DFT results

Formula & Space group & Method & Valence spin splitting [meV] & Valence spin splitting coefficient α [eV Å] & Conduction spin splitting [meV] & Conduction spin splitting coefficient α [eV Å] \\
\hline
C16H17NO5S & P-1 & r2SCAN+SOC & 0.00 & 0.00 & 0.00 & 0.00 \\
Bi2MgO5 & Pbca & r2SCAN+SOC & 0.00 & 0.00 & 0.00 & 0.00 \\
Rb4SrBr6 & R-3c & r2SCAN+SOC & 0.00 & 0.00 & 0.00 & 0.00 \\
Na2C6O6S2Cl4·2H2O & P2_1/c & r2SCAN+SOC & 0.00 & 0.00 & 0.00 & 0.00 \\